{"compound": "XeF2 adsorbed on AlN(0001), with NH2 on three in four of the top Al atoms and NH3 on the rest", "system": "coverage 1.00 per nm², intact", "method": "r2SCAN+rVV10", "remark": "the slab has an unscreened polarization field; at best metastable, as a reacted form is lower in r2SCAN+rVV10", "shortest nonbonded distance from adsorbate Xe to surface H [Å]": 3.06, "largest change in Xe-F bond length on adsorption [Å]": 0.016}